DFT results

When monoclinic RbBiGeO4 (P21/m, no. 11) is calculated with DFT-r2SCAN, the nearest-neighbour bond length d(Ge–O) is 1.73 Å, the nearest-neighbour bond length d(Bi–O) is 2.16 Å and the nearest-neighbour bond length d(Rb–O) is 2.81 Å. When orthorhombic Sr4MnN4 (Pnma, no. 62) is calculated with DFT-r2SCAN, the nearest-neighbour bond length d(Mn–N) is 1.67 Å and the nearest-neighbour bond length d(Sr–N) is 2.42 Å. We ran DFT-r2SCAN on Hf6ZnIn (P4/mmm) and found that its minimum Hf–Hf interatomic distance is 3.03 Å, its nearest-neighbour bond length d(Hf–Zn) is 3.03 Å and its nearest-neighbour bond length d(Hf–In) is 3.08 Å. When orthorhombic U2Mo (Fmmm, no. 69) is calculated with DFT-r2SCAN, the minimum U–U interatomic distance is 2.66 Å and the nearest-neighbour bond length d(U–Mo) is 2.87 Å. We ran DFT-r2SCAN on hexagonal La3Mg3Pd2Pt (P-62m, no. 189) and found that its nearest-neighbour bond length d(Mg–Pt) is 2.75 Å, its nearest-neighbour bond length d(Mg–Pd) is 3.03 Å and its nearest-neighbour bond length d(La–Pd) is 3.12 Å. We ran DFT-r2SCAN on tetragonal MgMnGe (P4/nmm, no. 129) and found that its nearest-neighbour bond length d(Mn–Ge) is 2.56 Å and its nearest-neighbour bond length d(Mg–Ge) is 2.73 Å. When monoclinic Nb2VS4 (C2/m, no. 12) is calculated with DFT-r2SCAN, the nearest-neighbour bond length d(V–S) is 2.43 Å and the nearest-neighbour bond length d(Nb–S) is 2.44 Å. When orthorhombic Hf2AgN (Cmcm, no. 63) is calculated with DFT-r2SCAN, the nearest-neighbour bond length d(Hf–N) is 2.21 Å and the minimum Ag–Ag interatomic distance is 2.72 Å.